First-principles data

At the r2SCAN+rVV10 level, C12H18N2S4 (P21/c) shows a calculated lowest direct bandgap of 3.99 eV.
At the r2SCAN meta-GGA level, LaEuRu₄Si₄ (P4/mmm, #123) shows a CIELAB lightness of 74, a color coordinate a* of -3, a CIELAB b* of 8 and a CIELAB chroma C* of 8.
According to r2SCAN+U shifted to the HSE06 gap, Na₂FeF₅ (C2/c, #15) has a RI (long-wavelength limit) of 1.43, a high-frequency relative permittivity of 2.03, a n at 589 nm of 1.44, a Δn (long-wavelength limit) of 0.029, a Δn at 589 nm of 0.031 and a V-number of 46.
According to r2SCAN meta-GGA, HfZrMnRu (P4mm, #99) has a hafnium electric field gradient (Vzz) of -0.32 ×10²¹ V/m², an electric field gradient asymmetry η at the hafnium nucleus of 0.00, a magnitude of the Hf quadrupole coupling constant of 26.0 MHz, a highest Hf NQR frequency of 5.58 MHz, a zirconium electric field gradient (Vzz) of -1.10 ×10²¹ V/m² and an electric field gradient asymmetry η at the zirconium nucleus of 0.00.
At the r2SCAN meta-GGA level, Pd₂Au₃ (Cmcm, #63) shows an interband ε2 averaged over 800–2500 nm of 37.
At the r2SCAN meta-GGA level, CoNi2ZnN (P4/mmm) shows a shortest Co–N bond length of 1.84 Å, a shortest Ni–N bond length of 1.88 Å and a shortest Ni–Zn bond length of 2.63 Å.
According to r2SCAN+rVV10, RbTlAu₂Se₂ (Amm2, #38) has a mean Bader charge on rubidium atoms of 0.80 e, a mean Bader charge on thallium atoms of 0.56 e, a mean Bader charge on gold atoms of -0.13 e and a mean Bader charge on selenium atoms of -0.56 e.
According to r2SCAN+U, NaLaFeO₄ (I4mm, #107) has a magnetic moment at the Fe site of 3.40 μB.
According to r2SCAN meta-GGA, Ag₇Zn₃Ga₂ (Fmmm, #69) has a compression modulus of 98 GPa.
At the r2SCAN meta-GGA level, YIr2Ga2 (I4/mmm) shows an interband ε2 averaged over 800–2500 nm of 19.
At the r2SCAN meta-GGA level, Sr₃Pt₃Al (Cmcm, #63) shows a hyperbolic spectral bandwidth Δ(ħω) of 0.00 eV and an interband ε2 averaged over 800–2500 nm of 32.
According to r2SCAN+U+rVV10, C₂H₆MnO₆ (P2₁/c, #14) has an average volume of manganese atoms by Bader partitioning of 10.2 Å3, an average volume of hydrogen atoms by Bader partitioning of 3.2 Å3, an average volume of carbon atoms by Bader partitioning of 6.2 Å3 and an average volume of oxygen atoms by Bader partitioning of 17.1 Å3.
At the r2SCAN meta-GGA level, Nd₁₁Ni₄In₉ (Cmmm, #65) shows a Nd 5d partial density of states at the Fermi level per eV per Nd atom of 0.74, a Ni 3d partial density of states at the Fermi level per eV per Ni atom of 0.30, an In 5s partial density of states at the Fermi level per eV per In atom of 0.034 and an In 5p partial density of states at the Fermi level per eV per In atom of 0.34.
According to r2SCAN meta-GGA, KFe₂S₃ (Cmcm, #63) has an electron effective mass for density of states calculations of 13 m0, an effective DOS Nc (T = 300 K) of 1.1e+21 cm⁻³, an energy separation to the next conduction band of the same spin of 0.00 eV, a hole eff. mass of 3.7 m0, a valence-band density-of-states effective mass of 5.5 m0 and a hole effective density of states (Nv) at 300 K of 3.2e+20 cm⁻³.
According to r2SCAN+rVV10, Ho₂GeI₂ (R-3m, #166) has a 5d-projected electron count per Ho site in the occupied bands of 1.9, a 4s-projected electron count per Ge site in the occupied bands of 1.3, an occupied Ge 4s band center relative to the valence band maximum of -7.71 eV, a 4p-projected electron count per Ge site in the occupied bands of 3.3, an occupied Ge 4p band center relative to the valence band maximum of -1.22 eV and a 5p-projected electron count per I site in the occupied bands of 5.2.
According to r2SCAN+rVV10, La₂AuGaSe₅ (Cmc2₁, #36) has an energy separation between the two highest valence bands of 0.00 eV.
According to r2SCAN meta-GGA, Zr₂Pd₃Cu (P4mm, #99) has an ε″ (interband, 0.5 eV) of 47, an ε″ (interband, 0.75 eV) of 27, an ε″ (interband, 1 eV) of 24, an ε″ (interband, 1.25 eV) of 13, an ε″ (interband, 1.5 eV) of 9.1 and an ε″ (interband, 2 eV) of 10.
At the r2SCAN+rVV10 level, C8H2Cu2O6 (R-3) shows a magnitude of the H quadrupole coupling constant of 0.201 MHz and a highest H NQR frequency of 0.153 MHz.
At the r2SCAN meta-GGA level, Y₂RhSi₃ (Fmmm, #69) shows an unscreened Drude plasma energy of 2.30 eV, a lowest bare plasma energy over all polarisations of 2.14 eV, a lowest plasmon energy of 15.67 eV, an opaque-surface solar absorptance α_sol of 51 %, a visible light transmittance of a 10 nm film of 29 % and a hyperbolic spectral bandwidth Δ(ħω) of 0.00 eV.
At the r2SCAN meta-GGA level, Sr₂YScS₄ (P2/m, #10) shows a real relative permittivity (n² − k²) at 633 nm of -0.78 and an absorptive part ε2 of the complex permittivity for 633 nm light of 1.9.
At the r2SCAN+rVV10 level, C₃₄H₃₀N₄S₂ (P-1, #2) shows a hull distance of 220 meV atom⁻¹, a cohesive energy (E_coh) of 5.07 eV/atom and a density of 1.39 g/cm^3.
At the r2SCAN meta-GGA level, Ba3Si4P6 (P21/m) shows a mean Bader charge on barium atoms of 1.40 e, a mean Bader charge on silicon atoms of 1.50 e and a mean Bader charge on phosphorus atoms of -1.70 e.
According to r2SCAN meta-GGA, Ti₅TaAl₄ (P4/mmm, #123) has a (ρλ)_max (worst transport axis) of 136 ×10⁻¹⁶ Ω m² and a spin polarization P of the electric current of -4 %.
According to r2SCAN meta-GGA, Au4Sn3Bi (Cmmm) has a shear modulus of 13.7 GPa, a Young's modulus of elasticity of 38.9 GPa, a Poisson ratio (ν) of 0.42, a density of 11.9 g/cm^3, a bulk modulus of 80.9 GPa and a universal anisotropy of 32.